First-principles data

Calculations on intact In–O bond near the amorphous Al2O3/amorphous InGaZn4O7 interface (2.0 Å into the amorphous InGaZn4O7 from interface 2, total charge 0, reaction: In-O + H2O → In-OH + H-O) with RPBE + transition-state theory with a kT/h prefactor (remark: one path at one site in one model; more than one step, with one saddle converged; not checked against measurements) yield a base-10 logarithm of the zero-point-corrected forward rate in s⁻¹ at 125 °C of 0.5, a base-10 logarithm of the zero-point-corrected forward rate in s⁻¹ at 400 °C of 5.8, a log10 k_−1 (k_−1 in s⁻¹, reverse step, ZPE-corrected) at 125 °C of 6.3 and a log10 k_−1 (k_−1 in s⁻¹, reverse step, ZPE-corrected) at 400 °C of 9.2.
Calculations on the reaction MoF6 → MoF5* + F* at a full inhibitor layer of acetic acid (bound by AcOH + OH* → C2H3O2* + H2O; 5.4 per nm²), less one molecule per cell, on OH-terminated amorphous Al2O3 (7.2 OH nm⁻²) (cell footprint 1.11 nm², gas pressure set to 10 Pa) with transition-state theory on r²SCAN+rVV10 (remark: not checked against measurements; one patch of a glass that a learned potential made; the reference layer relaxed to a lower form; the slab has a lower form; with estimated vibrations) yield a log10 of the frequency factor for reaction of the adsorbed molecule in s⁻¹ at 400 °C of 10.3 and a base-10 logarithm of the unimolecular rate constant from the adsorbed state in s⁻¹ at 400 °C of -0.7.
Calculations on the reaction O-H* + MoOF4 → O-MoOF3* + HF on OH-terminated amorphous Ta2O5 (4.7 OH nm⁻²) (cell footprint 1.27 nm², gas pressure set to 10 Pa) with transition-state theory on rev-vdW-DF2//r²SCAN+rVV10 (remark: this method missed its lab check on sticking probabilities; a lower path may exist; a proton moves first, over the path's highest saddle; includes a surface proton's move; one patch of a glass that a learned potential made; the slab has a lower form; with estimated vibrations) yield an Arrhenius activation energy of the reaction from the adsorbed state at 250 °C of 0.47 eV and a base-10 logarithm of the unimolecular rate constant from the adsorbed state in s⁻¹ at 250 °C of 7.7.
Calculations on gaseous AsH2(iPr) (name: isopropylarsine) with ωB97M-V//ωB97X-D3(BJ) yield an As 4p component of the MO emptied upon vertical ionization of 64 %, a C 2p component of the MO emptied upon vertical ionization of 16 %, an As 4s component of the MO emptied upon vertical ionization of 10 %, a H 1s component of the MO emptied upon vertical ionization of 8 % and an rms radius of the hole orbital for vertical ionization of 1.8 angstrom.
With PBEsol, we obtain for rocksalt Al0.83Sc0.17N with O on 12.5% of the anion sites and compensating vacancies on 4.17% of the cation sites (cell and ions relaxed to zero stress, single Al38Sc8N42O6 SQS cell) (remark: the same calculation in HSE06 missed its lab check) a calculated VBM–CBM gap (counting any defect levels) of 2.3 eV.
Calculations on an isolated neutral Be–Xe atom pair (lowest state found, classical two-body scattering using the repulsive portion of V(R), COM collision energy) with scalar-relativistic CCSD(T) (remark: not checked against measurements; less sure, as one determinant describes the pair poorly) yield a transport cross section at 1000 eV of 0.641 Å² and a transport cross section at 3000 eV of 0.259 Å².
With ωB97M-V//ωB97X-D3(BJ), we obtain for the gas-phase dissociation FNO⁺ (in loosely held pieces) → NF⁺ + O (remark: not checked against measurements) a dissociation energy at 0 K of 6.12 eV.
With transition-state theory on r²SCAN+rVV10, we obtain for bis(acetylacetonato)dioxomolybdenum adsorbed on a full inhibitor layer of acetic acid (bound by AcOH + NH2* → C2H3O2* + NH3; 4.3 per nm²), less one molecule per cell, on a-Si3N4 with 4.3 NH2/nm² and 4.3 NH/nm² (1.16 nm² supercell) (remark: not checked against measurements; crowded by its periodic images; one patch of a glass that a learned potential made; the slab has a lower form; with estimated vibrations) an Arrhenius activation energy for molecular desorption (250 °C) of 0.94 eV, a log₁₀ of the Arrhenius prefactor for desorption of the intact molecule, in s⁻¹, at 250 °C of 18.6, a lg(k_des/s⁻¹), molecular desorption, T = 150 °C of 7.3, a lg(k_des/s⁻¹), molecular desorption, T = 250 °C of 9.5 and a lg(k_des/s⁻¹), molecular desorption, T = 350 °C of 10.9.